r²SCAN predicts that neutral Al on the Mn site (AlMn) in galaxite (Al2MnO4) (28-atom cell) (remark: doubtful: the moment doesn't fit the electron count, so bands are partly filled on this k-mesh) has a computed largest energy gap near the Fermi level of 2.744 eV and a computed occupied-unoccupied gap of 0.000 eV.